Calculations on rhombohedral Ti-Rh compound Ti4Rh3 [R-3] with r2SCAN yield a D(E_F) of 0.90 per eV per atom.

Calculations on Zr2Rh5GaB2 [P4/mbm] with r2SCAN yield a D(E_F) of 0.36 per eV per atom.